Calculated properties

the Σ3 (112)[1-10] symmetric tilt grain boundary in fcc Ag was studied in r2SCAN (remark: a lower structure may exist), where its nearest-neighbour Ag–Ag spacing (minimum) equals 2.78 Å.